crystal	case	method	remark	C_Q(¹⁷O) [MHz]	electric-field-gradient (EFG) asymmetry η
amorphous InGaZnO4	O atom (neighbours Ga at 2.04 Å (which has 5 O), In at 2.05 Å (5 O), In at 2.18 Å (6 O); 2.61 Å from the defect) at interstitial H (charge -1; as H on metal; nearest metals Zn at 1.7 Å, Zn at 1.7 Å, In at 2.6 Å, Ga at 3.3 Å and Zn at 3.3 Å)	LAK on r2SCAN geometries	such values missed their lab check; a learned potential made the glass; usually not the lowest form at this charge	-4.54	0.63